DFT results

| crystal | symmetry | case | method | remark | result |
|---|---|---|---|---|---|
| Mo3Al | Pm-3n | free-standing 0.46 nm thick (111) film, 7 atomic layers, both faces Al-terminated | PBEsol on rescaled r2SCAN geometries | this method missed its lab check on elements' work functions | work function 4.05 eV |
| initially bare Cu(111), after adsorbing 6.1 S per nm² | - | 0.66 nm² cell | r2SCAN+rVV10 | this method missed its lab check on level shifts | work function 6.01 eV; change in work function from the unmodified surface 1.07 eV |
| titanium aluminide | P4/mmm | freestanding nanowire (growth direction [001], diameter 0.95 nm), indices of the four-atom cell, 18 atoms per repeat, as Al9Ti9 | RPBE on rescaled r2SCAN geometries | this method missed its lab check on elements' work functions | work function 3.69 eV |
| aluminum (110) surface, bare before adsorption, with 8.9 × 10¹⁴ O atoms/cm² adsorbed | - | 0.90 nm² surface cell | r2SCAN+rVV10 | a rebuilt layer, which a real surface needn't reach; this method missed its lab check on level shifts | work function 4.21 eV; change in work function from the unmodified surface 0.04 eV |
| pseudomorphic Ag/Hf(0001) | - | 1-monolayer film | r2SCAN+rVV10 | the slab's magnetism may be an artefact | work function 3.46 eV; shortest distance from the first layer to substrate Hf 2.91 Å; magnitude of the top layer's Hirshfeld spin moment per atom 0.00 μB; top layer's d-band centre relative to the Fermi level -4.82 eV |
| bare Pt(111) slab | - | full inhibitor layer of trimethoxy(propyl)silane (bound by Si(nPr)(OMe)3 → SiC6H15O3* + ½ H2), in-plane cell area 1.67 nm², areal density of 1.8 molecules/nm² | r2SCAN+rVV10 | - | work function 3.71 eV |
| an adlayer of atomic H on Si-terminated hexagonal MoSi2(10-11) | - | 1.07 nm² cell | rev-vdW-DF2 | the surface itself rearranges | work function (23.4 per nm²) 4.23 eV; mean Bader charge per adsorbate (23.4 per nm²) -0.53 e |
| F/c-TaN(100) (cubic phase) with 1.3 F atoms nm⁻² adsorbed on the originally clean surface | - | 0.77 nm² surface cell | r2SCAN+rVV10 | the starting surface has a lower form | work function 3.75 eV; change in work function from the unmodified surface 0.63 eV |
| nickel monoaluminide | Pm-3m | freestanding nanowire (growth direction [111], diameter 1.27 nm), Al27Ni27 per period, 54 atoms in total | RPBE on rescaled r2SCAN geometries | this method missed its lab check on elements' work functions | work function 4.55 eV |
| Pd2Si | P-62m | free-standing 0.32 nm thick (11-20) film, 5 atomic layers, unlike faces with the top one Pd-terminated and cut 0.44 Å above the next Pd layer | r²SCAN | this method missed its lab check on elements' work functions | work function (mean of the top and bottom faces) 4.70 eV |
| bromine adatom layer on (010)-oriented ScSi with Sc/Si surface termination (axes chosen so that c < a < b) | - | surface cell area 1.16 nm² | rev-vdW-DF2 | the program warned about an electronic state | work function (0.9 per nm²) 3.47 eV; mean Bader charge per adsorbate (0.9 per nm²) -0.74 e; work function (2.6 per nm²) 4.33 eV; mean Bader charge per adsorbate (2.6 per nm²) -0.70 e; work function (3.4 per nm²) 4.62 eV; mean Bader charge per adsorbate (3.4 per nm²) -0.68 e |
| one Na atom on free-standing graphene with a six-atom hole (one ring) whose 6 rim atoms each carry one F | - | where it lands, in a periodic sheet of 72 atoms | r2SCAN+rVV10 | - | work function (on the atom's side) 3.24 eV |